Calculated properties

ωB97M-V//ωB97X-D3(BJ) run on gas-phase protolysis SiH(CH3)3 + CH3C(O)OH → Si(CH3)3(OC(CH3)(O)) + H2 finished: enthalpy of reaction at 298 K = -98.4 kJ mol⁻¹, reaction Gibbs energy Δ_rG at 100 °C and 1 bar = -81.3 kJ mol⁻¹, reaction Gibbs energy Δ_rG at 200 °C and 1 bar = -76.7 kJ mol⁻¹, reaction Gibbs energy Δ_rG at 300 °C and 1 bar = -72.4 kJ mol⁻¹, reaction Gibbs energy Δ_rG at 400 °C and 1 bar = -68.2 kJ mol⁻¹
r2SCAN+rVV10 run on adsorbate-free (001) face of monoclinic-phase WO3, band of the W-O stretch of O bonded to Mo and W (mixed with the Mo-O stretch of O bonded to Mo and W; Mo-Cl stretch of Cl bonded to Mo; one mode per cell) at the reacting site after the step MoO2Cl2 → MoO2Cl* + Cl*, simulation cell of 1.1 nm² (remark: the product may have lower forms; less sure, as it couples to atoms that were held) finished: portion of the band attributable to the stated motion = 65 %